Simulation summary

## CuSnO3 (space group P21)
r2SCAN+rVV10 results
mass density: 6.83 g/cc
signed distance to the hull of all other phases (positive above): 29 meV/atom
cohesive energy (E_coh): 4.69 eV per atom
density of states at the Fermi level: 0.00 per eV per atom